Computed values

optB88-vdW//rev-vdW-DF2 predicts that the reaction Al(acac)(CH3)* → Al(CH3)* + acac* on Mo(110) (acac: acetylacetonate) (remark: this method puts whole depositions too far uphill) has a Δ_rE for separately adsorbed species of 0.31 eV. optB88-vdW//r²SCAN+rVV10 gives the reaction [C4H9S]* + AlCl3 → Cl* + [C4H9S]AlCl2 at a full inhibitor layer of butanethiol (bound by BuSH → C4H9S* + ½ H2; 5.7 per nm²) on bare Ru(0001) (1.57 nm² cell) (remark: not checked against measurements) an E(adsorbed products) − E(separated reactants) of 0.96 eV. r²SCAN+rVV10 gives the reaction Ru(tmm)(CO)3 → Ru(tmm)(CO)2* + CO (Ru(tmm)(CO)3 = tricarbonyl(trimethylenemethane)ruthenium) at a full inhibitor layer of (3-aminopropyl)triethoxysilane (bound by APTES + H* → SiC7H18NO2* + C2H6O; 1.4 per nm²) on amorphous SiO2 with 4.1 OH per nm² (1.45 nm² cell) (remark: not checked against measurements; one patch of a glass that a learned potential made; other bonds change too; the slab has a lower form) an E(adsorbed products) − E(separated reactants) of 1.10 eV and a ΔE_r for non-interacting reactants going to non-interacting products of 1.23 eV.